formula & symmetry & theory & states at the Fermi level [per eV per atom] \\
\hline
HfTi2Mn & Immm & r2SCAN & 0.61 \\
Sr$_2$NiPt$_3$Sn$_4$ & P-4m2 & r2SCAN & 0.46 \\
Au$_5$Sn$_6$ & C2/m & r2SCAN & 0.41 \\
Y4Ag3In & R-3m & r2SCAN & 0.72 \\
Ca$_5$Cu$_2$Ga & I4/mcm & r2SCAN & 0.56 \\
Sc3NbAl8 & R3m & r2SCAN & 0.40 \\
Hf$_6$Fe$_5$Ni & Immm & r2SCAN & 0.41 \\
YNi$_4$ZnAl$_2$ & R-3m & r2SCAN & 0.53 \\
Y$_3$TiBi$_5$ & P6$_3$/mcm & r²SCAN+rVV10 & 0.35 \\
Sr$_2$Ca$_3$Pd$_4$ & P2$_1$/c & r2SCAN & 0.37 \\
Hf$_2$Ni$_9$Ge & P4/mmm & r2SCAN & 0.15 \\
Sr$_3$Mg$_7$Zn$_2$ & R-3m & r2SCAN & 0.61 \\
EuY3 & Imm2 & r2SCAN & 0.66 \\
Hf$_4$CoSi & I422 & r2SCAN & 0.65 \\
Y$_3$IrAg$_2$In$_3$ & P-62m & r2SCAN & 0.70 \\
La14CSb8O7 & P4bm & r²SCAN+rVV10 & 0.12 \\
Ti$_6$VGa$_5$ & P2/m & r2SCAN & 0.52 \\
HfZnGa & Imma & r2SCAN & 0.48 \\
CoRhIr$_2$ & I-4m2 & r2SCAN & 0.93 \\
antiperovskite Tb$_3$AlC & - & r2SCAN & 0.15 \\
Er2Co3Ga9 & Cmcm & r2SCAN & 0.35 \\
LaCu$_2$Sb$_2$ & Cmcm & r2SCAN & 0.25 \\
Ca6Pd2AuN & P2_1/c, monoclinic & r2SCAN & 0.44 \\
Ba$_3$Au$_2$Sb$_2$ & C2/m & r²SCAN+rVV10 & 0.52 \\
Ti$_3$VGa$_2$C$_2$ & P3m1 & r2SCAN & 0.43 \\
Y$_2$Cu$_2$P$_3$ & C2/m & r2SCAN & 0.046 \\
erbium monosilicide (ErSi) & Cmcm & r2SCAN & 0.45 \\
MnAu4 & I4/mmm & r2SCAN & 0.33 \\
LaV2Ir2 & I4/mmm & r2SCAN & 0.60 \\
CaYbC2Br & P-1 & r2SCAN & 0.47 \\
Sr2AgAu3Ge4 & P-4m2 & r2SCAN & 0.35 \\
Ba$_4$Sr$_2$Ca$_5$ & Pbam & r2SCAN & 0.84 \\